With r2SCAN+rVV10//rev-vdW-DF2, we obtain for Al(CH3CH(CH2)CH3)2(Me-amd) on Al/Ru-terminated RuAl(110) (Me-amd: N,N'-dimethylacetamidinate) (remark: the same calculation in rev-vdW-DF2 missed its lab check on binding energies; the slab's lower magnetic state isn't used) a harmonic free energy of adsorption at 10 Pa (200 °C) of -1.44 eV, a harmonic free energy of adsorption at 10 Pa (300 °C) of -1.07 eV and a harmonic free energy of adsorption at 10 Pa (400 °C) of -0.71 eV.